{"formula": "Mg2GaN", "sg": "P6_3/mmc", "xc": "r2SCAN+rVV10", "formation energy [eV/atom]": -0.52}
{"formula": "YSF", "sg": "Pnma", "xc": "r2SCAN", "formation energy [eV/atom]": -3.34}
{"formula": "Mn3GaH", "sg": "P4mm", "xc": "r2SCAN", "formation energy [eV/atom]": -0.17}
{"formula": "ordered In0.5Ga2.5BO6", "sg": "Pmn2_1", "xc": "r2SCAN", "formation energy [eV/atom]": -2.16}
{"formula": "alpha-zirconium nitride bromide", "xc": "r2SCAN+rVV10", "formation energy [eV/atom]": -1.90}
{"formula": "K3AsO4", "sg": "Pnma", "xc": "r2SCAN", "formation energy [eV/atom]": -1.88, "experimental value": "K3AsO4 (phase not stated): formation enthalpy -1668.8 kJ/mol (298 K)"}
{"formula": "Dy3BiGe3S12", "sg": "R3c", "xc": "r2SCAN", "formation energy [eV/atom]": -1.17}
{"formula": "caesium iodate", "sg": "I-43m", "xc": "r2SCAN+rVV10", "formation energy [eV/atom]": -1.09, "experimental value": "CsIO3 (phase not stated): formation enthalpy -526.3 kJ/mol (298 K)"}
{"formula": "YAlGe", "sg": "P6_3/mmc", "xc": "r2SCAN", "formation energy [eV/atom]": -0.65}
{"formula": "K3PdC2", "sg": "Pmmm", "xc": "PBEsol", "formation energy [eV/atom]": 0.18}
{"formula": "Sb4Te2S", "sg": "R-3m", "xc": "rev-vdW-DF2", "formation energy [eV/atom]": -0.13}
{"formula": "Ni3Pd3SnTe2", "sg": "I4mm", "xc": "r2SCAN", "formation energy [eV/atom]": -0.25}